Relaxed structures from a DFT study of the reaction AlH3(N(CH3)3)* → AlH3* + N(CH3)3* on Al/Co-terminated CoAl(110) precovered with 6.6 Cl per nm²

They can include metastable forms and reference structures, such as a clean host or a free molecule. Learned potentials proposed many of the starting structures, and made any amorphous part.

A slab (Al32Cl6Co32), relaxed in rev-vdW-DF2 with the first 32 atoms held:
70
Lattice="9.8332 0 0 -3.2777 9.2708 0 0 0 25" pbc="T T F"
Al 0 0 6
Co 2.458 0 6
Al 4.917 0 6
Co 7.375 0 6
Co -0.819 2.318 6
Al 1.639 2.318 6
Co 4.097 2.318 6
Al 6.555 2.318 6
Al -1.639 4.635 6
Co 0.819 4.635 6
Al 3.278 4.635 6
Co 5.736 4.635 6
Co -2.458 6.953 6
Al 0 6.953 6
Co 2.458 6.953 6
Al 4.917 6.953 6
Co 0.819 1.159 8.007
Al 3.278 1.159 8.007
Co 5.736 1.159 8.007
Al 8.194 1.159 8.007
Al 0 3.477 8.007
Co 2.458 3.477 8.007
Al 4.917 3.477 8.007
Co 7.375 3.477 8.007
Co -0.819 5.794 8.007
Al 1.639 5.794 8.007
Co 4.097 5.794 8.007
Al 6.555 5.794 8.007
Al -1.639 8.112 8.007
Co 0.819 8.112 8.007
Al 3.278 8.112 8.007
Co 5.736 8.112 8.007
Al 0.004 0.004 10.002
Co 2.45 0.008 10.007
Al 1.641 2.325 9.991
Co 4.105 2.31 10.024
Al 6.554 2.316 9.988
Co 9.005 2.328 10.03
Co 0.824 4.623 10.012
Al 3.282 4.639 10.002
Co 5.727 4.643 10.006
Al 8.186 4.633 10.042
Co -2.45 6.946 10.024
Al -0.001 6.952 9.988
Co 2.45 6.964 10.031
Al 4.919 6.961 9.991
Al 1.63 9.269 10.042
Co 4.102 9.258 10.012
Co 0.872 1.204 11.913
Co 5.751 1.232 11.947
Co 2.397 3.518 11.906
Co 4.15 5.839 11.914
Co -0.802 5.868 11.947
Co 5.677 8.154 11.906
Co 7.257 3.438 11.971
Co 0.704 8.074 11.971
Al 3.316 1.141 12.115
Al 8.232 1.133 12.067
Al -0.083 3.538 12.132
Al 4.843 3.534 12.087
Al 1.677 5.769 12.069
Al 6.594 5.776 12.113
Al -1.71 8.17 12.088
Al 3.197 8.174 12.133
Cl 6.834 2.097 13.834
Cl 0.283 6.733 13.834
Cl 0.291 2.032 13.967
Cl 3.426 3.081 13.958
Cl 3.573 6.669 13.967
Cl 6.708 7.723 13.959
